| crystal | system | method | remark | thermodynamic charge transition level ε(0/-1) referenced to the Si₀.₇₅Ge₀.₂₅ valence band maximum [eV] |
|---|---|---|---|---|
| N on Si's site with added H near the interface of SiO2 on Si0.75Ge0.25(001) strained to Si | in the Si₀.₇₅Ge₀.₂₅, 2.4 Å away from interface 1 | hybrid DFT (HSE06) | one site in one model; includes a wider rearrangement of the stack; this method missed its lab check | 0.68 |